Calculated properties

Formula	Space group	Case	Theory	Remark	Result
nickel boride (NiB₄)	R3̄m	(112̄0) slab, 10.1 Å film	HSE12s	-	work function 5.2 eV
intermetallic Mg₃PtPd₂	P4/mmm	-	DFT-PBEsol	-	formation energy -0.7 eV/atom
Br₂HK	P6₃/mmc	(112̄0) slab, 5.1 Å film	DFT-PBEsol	-	surface energy 0.1 J/m2
SrMoGeO5	C2/c	neutral H interstitial, 32-atom cell	HISS	-	computed widest gap near the Fermi level 1.388 eV; computed gap between filled and empty levels 1.388 eV; net spin moment of the cell 9 μB; largest spin moment on one atom 1.747 μB
barium niobium sulfide (Ba₃Nb₂S₇)	I4/mmm	neutral vacant sulfur site (VS) (site 1 of 3), 24-atom cell, from the pure elements	r2SCAN+SOC	doubtful: it includes the strain energy of another functional's geometry	formation energy 2.8 eV
Ga₂InSe₂Te	Cm	two-dimensional crystal, 1 layer	r2SCAN+D3(BJ)	-	hole mass (harmonic mean over directions) 0.253 m_e
Sc3IrO6	R-3	Ca substituting for Sc, 1 in 12	DD-r2SCANH	-	computed widest gap near the Fermi level 2.526 eV; computed gap between filled and empty levels 1.437 eV; net spin moment of the cell 1 μB; largest spin moment on one atom 0.587 μB
Mg3Y2	P4/mmm	(110) surface, 7.9 Å film	DFT-HSE06	doubtful: it includes the strain energy of another functional's geometry	surface energy 0.9 J/m2